DFT results

formula & case & theory & remark & mean length of the Se atom's bonds to the host (in the second atomic layer (a fourfold site next to two anions)) [Å] & mean length of the Se atom's bonds to the host (in the second atomic layer (a threefold site next to one anion)) [Å] \\
\hline
bare c(4×4)β-reconstructed GaAs(001) surface & neutral Se atom on As's site, 1.28 nm² cell & r2SCAN+rVV10 & the dopant has lost some of that site's bonds & 2.51 & 2.42 \\